crystal; space group; case; functional; result
W2TaB2; P4/mbm, No. 127; -; r2SCAN; average DOS within approximately ±0.2 eV of the Fermi level 0.446 states/eV per atom
BaAuIn3; I4mm, No. 107; -; optB86b-vdW; average DOS within approximately ±0.2 eV of the Fermi level 0.405 states/eV per atom
Pt3GeSi2; C222, No. 21; in the unit cell of Pt3PdSi2; LDA (VWN); average DOS within approximately ±0.2 eV of the Fermi level 0.341 states/eV per atom
WRuCu2; Amm2, No. 38; -; LDA; average DOS within approximately ±0.2 eV of the Fermi level 0.666 states/eV per atom
Cu2SnS3 (dicopper tin trisulfide); Imm2, No. 44; (001) in-plane biaxial strain of +2%; r2SCAN; "average DOS within approximately ±0.2 eV of the Fermi level 0.052 states/eV per atom; strain energy 3.961 meV per atom; average in-plane stress (tensile positive) 1.569 GPa"
Sr2CuGe; Amm2, No. 38; -; OFR2; "average DOS within approximately ±0.2 eV of the Fermi level 0.594 states/eV per atom; average Fermi velocity 3.398 10⁵ m/s"
Pb3Si2; R-3m, No. 166; in the unit cell of Sn3Si2; LDA; average DOS within approximately ±0.2 eV of the Fermi level 0.102 states/eV per atom
HfCoZn; Cmcm, No. 63; uniaxially strained by +0.75% along [100]; HSE12s+SOC; average DOS within approximately ±0.2 eV of the Fermi level 0.473 states/eV per atom
Ru4GeSi; P4/mmm, No. 123; -; rev-vdW-DF2; average DOS within approximately ±0.2 eV of the Fermi level 1.318 states/eV per atom
MoCu; P21/m; -; HSE06; "average DOS within approximately ±0.2 eV of the Fermi level 0.457 states/eV per atom; average Fermi velocity 5.083 10⁵ m/s"
TaAuAl; I4mm, No. 107; -; r²SCAN-L; "average DOS within approximately ±0.2 eV of the Fermi level 0.556 states/eV per atom; average Fermi velocity 3.913 10⁵ m/s"
TaMo3CN; Imm2; -; r2SCAN; "average DOS within approximately ±0.2 eV of the Fermi level 0.373 states/eV per atom; intraband plasma frequency ωp (isotropic average) 3.624 eV; direction-averaged resistivity scaling figure of merit (ρ0λ) 17.32 10⁻¹⁶ Ω m²"